orthorhombic NiSi (Pnma, #62), H interstitial (H_i), in the lowest-lying minimum on its diffusion path by RPBE (remark: not checked against measurements) -> defect relaxation volume 3.2 Å³
gas-phase reaction SiF3(OEt) → SiF3 + OEt by ωB97M-V//PBE0-D3(BJ) (remark: not checked against measurements) -> bond dissociation enthalpy (BDE) at 298 K 524.2 kJ/mol, ΔGr at 298 K and 1 bar 469 kJ/mol, ΔGr at 500 K and 1 bar 430 kJ/mol, ΔGr at 700 K and 1 bar 390 kJ/mol
the gas-phase reaction Zr2F8 → 2 ZrF4 by CCSD(T)//PBE0-D3(BJ) (remark: not checked against measurements) -> enthalpy of dissociation at 298 K 104.5 kJ/mol
isolated W adatom on Rh(111) by transition-state theory on r2SCAN+rVV10 with PBEsol's prefactor (remark: this method missed its lab check on barriers; the slab's magnetism may be an artefact) -> k_hop per path along the easiest direction (T = 25 °C) 42000 s⁻¹, k_hop per path along the easiest direction (T = 100 °C) 1.6e+06 s⁻¹, k_hop per path along the easiest direction (T = 250 °C) 9.7e+07 s⁻¹, k_hop per path along the easiest direction (T = 400 °C) 9.6e+08 s⁻¹